Calculated properties

DFT (r2SCAN) gives wurtzite-structure AlN ((0001) film, 0% biaxial strain, homogeneous polarization switching via the h-BN-like structure) (remark: the same calculation in r2SCAN+rVV10 missed its lab check; real films switch at far lower fields) an ideal coercive field from the steepest point of the switching energy profile, forward of 40.5 MV/cm and an intrinsic coercive field from the maximum slope of the switching path, backward of 40.2 MV/cm.
DFT (r2SCAN) predicts that the polar Pca2₁ phase of ZrO2 with 6.25 cat.% Y and compensating vacancies on 1.56% of O sites (biaxially strained (-1%) (111) film, single Zr30Y2O63 SQS, coherent polarization reversal through the tetragonal structure) (remark: the same calculation in r2SCAN+rVV10 missed its lab check; real films switch at far lower fields) has an ideal coercive field from the steepest point of the switching energy profile, forward of 7.2 MV/cm and an intrinsic coercive field from the maximum slope of the switching path, backward of 5.5 MV/cm.
DFT-PBEsol predicts that Al,Ce-codoped polar orthorhombic (Pca2_1) HfO2 with Al on 6.25% and Ce on 3.12% of the cation sites and compensating vacancies on 1.56% of the O sites (zero pressure, single Hf29Al2CeO63 SQS realization, uniform (no nucleation or domain walls) switching via Pbcm with through-plane O displacement past the cations) (remark: the same calculation in r2SCAN+rVV10 missed its lab check; includes an atom's hop to another site; real films switch at far lower fields) has an ideal coercive field from the steepest point of the switching energy profile, forward of 16.4 MV/cm and an intrinsic coercive field from the maximum slope of the switching path, backward of 16.3 MV/cm.
DFT (LDA) gives cation-codoped polar orthorhombic Hf0.5Zr0.5O2 containing La (12.5% of cation sites) and Nb (12.5% of cation sites) (zero pressure, single Hf12Zr12La4Nb4O64 SQS realization, uniform (no nucleation or domain walls) switching via Pbcm with through-plane O displacement past the cations) (remark: the same calculation in r2SCAN+rVV10 missed its lab check; real films switch at far lower fields) an ideal coercive field from the steepest point of the switching energy profile, forward of 14.0 MV/cm and an intrinsic coercive field from the maximum slope of the switching path, backward of 14.1 MV/cm.
DFT (r2SCAN) gives Y,Gd-codoped polar orthorhombic (Pca2_1) HfO2 with Y on 3.12% and Gd on 3.12% of the cation sites and compensating vacancies on 1.56% of the O sites (cell relaxed to zero stress, single Hf30YGdO63 SQS, all units switched together via the tetragonal structure) (remark: the same calculation in r2SCAN+rVV10 missed its lab check; the tetragonal structure is distorted; real films switch at far lower fields) an ideal coercive field from the steepest point of the switching energy profile, forward of 15.6 MV/cm and an intrinsic coercive field from the maximum slope of the switching path, backward of 11.8 MV/cm.
DFT-PBEsol gives the polar Pca2₁ phase of Hf0.5Zr0.5O2 with 6.25 cat.% Al and compensating vacancies on 1.56% of O sites (biaxially strained (-1%) (111) film, single Hf15Zr15Al2O63 SQS, coherent polarization reversal, O-crossing path through Pbcm (cation planes traversed)) (remark: the same calculation in r2SCAN+rVV10 missed its lab check; real films switch at far lower fields) an ideal coercive field from the steepest point of the switching energy profile, forward of 17.5 MV/cm and an intrinsic coercive field from the maximum slope of the switching path, backward of 15.1 MV/cm.
DFT (r2SCAN) gives wurtzite ZnO ((0001) film at 0% biaxial strain, uniform polarization reversal through the layered hexagonal structure) (remark: the same calculation in r2SCAN+rVV10 missed its lab check; real films switch at far lower fields) an ideal coercive field from the steepest point of the switching energy profile, forward of 28.5 MV/cm and an intrinsic coercive field from the maximum slope of the switching path, backward of 28.4 MV/cm.
DFT (LDA) predicts that polar orthorhombic (Pca21) Hf0.5Zr0.5O2 with Mg on 6.25% of the cation sites and compensating vacancies on 3.12% of the O sites (stress-free, one quasi-random Hf15Zr15Mg2O62 cell, uniform polarization reversal with oxygen crossing the cation planes, through Pbcm) (remark: the same calculation in r2SCAN+rVV10 missed its lab check; real films switch at far lower fields) has an ideal coercive field from the steepest point of the switching energy profile, forward of 22.0 MV/cm and an intrinsic coercive field from the maximum slope of the switching path, backward of 14.9 MV/cm.
DFT (LDA) predicts that cation-codoped polar orthorhombic ZrO2 containing Lu (6.25% of cation sites) and Ta (6.25% of cation sites) (zero pressure, single Zr28Lu2Ta2O64 SQS realization, uniform (no nucleation or domain walls) switching via Pbcm with through-plane O displacement past the cations) (remark: the same calculation in r2SCAN+rVV10 missed its lab check; real films switch at far lower fields) has an ideal coercive field from the steepest point of the switching energy profile, forward of 14.9 MV/cm and an intrinsic coercive field from the maximum slope of the switching path, backward of 15.1 MV/cm.
DFT (r2SCAN) gives the polar Pca2₁ phase of Hf0.5Zr0.5O2 with 6.25 cat.% Cd and compensating vacancies on 3.12% of O sites (stress-free, one SQS (Hf15Zr15Cd2O62), homogeneous switching, polar layers become spacers and spacers become polar) (remark: the same calculation in r2SCAN+rVV10 missed its lab check; real films switch at far lower fields) an ideal coercive field from the steepest point of the switching energy profile, forward of 10.4 MV/cm and an intrinsic coercive field from the maximum slope of the switching path, backward of 5.6 MV/cm.
r²SCAN+rVV10 gives Ge-doped polar orthorhombic ZrO2 (Pca2₁) with Ge on 6.25% of cation sites (uniform switching with polar-spacer interchange, (001) film, ε_biax = -3%, one quasirandom Zr30Ge2O64 cell) (remark: this method missed its lab check; real films switch at far lower fields) an ideal coercive field from the steepest point of the switching energy profile, forward of 7.7 MV/cm and an intrinsic coercive field from the maximum slope of the switching path, backward of 7.7 MV/cm.
r²SCAN+rVV10 predicts that hexagonal wurtzite Al0.67Sc0.33N with a cation-site Ti fraction of 4.17% and an anion-site C fraction of 4.17% (fully relaxed, one Al30Sc16Ti2C2N46 SQS, uniform switching through the layered hexagonal (P6_3/mmc) structure) (remark: this method missed its lab check; real films switch at far lower fields) has an ideal coercive field from the steepest point of the switching energy profile, forward of 11.4 MV/cm and an intrinsic coercive field from the maximum slope of the switching path, backward of 10.0 MV/cm.
DFT (LDA) gives polar orthorhombic (Pca21) ZrO2 with 6.25% Ce on the cation sites, the dopants filling adjacent cation planes in turn, normal to the b axis (unclamped Zr30Ce2O64 supercell, homogeneous polarization inversion that interconverts the polar and nonpolar layers) (remark: the same calculation in r2SCAN+rVV10 missed its lab check; real films switch at far lower fields) an ideal coercive field from the steepest point of the switching energy profile, forward of 8.7 MV/cm and an intrinsic coercive field from the maximum slope of the switching path, backward of 8.7 MV/cm.
DFT-PBEsol gives (Zn, Si)-codoped w-AlN with Zn on 8.33% and Si on 8.33% of cation sites ((0001) film, -1% biaxial strain, Al40Zn4Si4N48 SQS cell, homogeneous polarization switching via the h-BN-like structure) (remark: the same calculation in r2SCAN+rVV10 missed its lab check; real films switch at far lower fields) an ideal coercive field from the steepest point of the switching energy profile, forward of 39.6 MV/cm and an intrinsic coercive field from the maximum slope of the switching path, backward of 40.1 MV/cm.
DFT-PBEsol predicts that Ta-doped polar orthorhombic (Pca2_1) ZrO2 with Ta on 12.5% of the cation sites and compensating vacancies on 3.12% of the cation sites (zero pressure, single Zr27Ta4O64 SQS realization, uniform (no nucleation or domain walls) switching via Pbcm with through-plane O displacement past the cations) (remark: the same calculation in r2SCAN+rVV10 missed its lab check; real films switch at far lower fields) has an ideal coercive field from the steepest point of the switching energy profile, forward of 16.0 MV/cm and an intrinsic coercive field from the maximum slope of the switching path, backward of 16.6 MV/cm.
r²SCAN+rVV10 gives Zr-doped polar orthorhombic HfO2 (Pca2₁) with Zr on 75% of cation sites (stress-free, one SQS (Zr24Hf8O64), homogeneous switching, polar layers become spacers and spacers become polar) (remark: this method missed its lab check; another path to the same state is lower; real films switch at far lower fields) an ideal coercive field from the steepest point of the switching energy profile, forward of 17.2 MV/cm and an intrinsic coercive field from the maximum slope of the switching path, backward of 17.0 MV/cm.